{"formula": "Si", "sg": "Fd-3m", "case": "ordered alloy with Ge substituting for 1 of 2 Si atoms, neutral SiGe supercell, space group F-43m, (111)[11-2] shear, all other stress components relaxed", "xc": "HSE06 on r²SCAN geometries", "remark": "on a coarse k-mesh that may miss the band edges", "band gap (from the highest filled to the lowest empty level, so zero if the guest adds carriers, at r2SCAN's highest stress) [eV]": 0.00}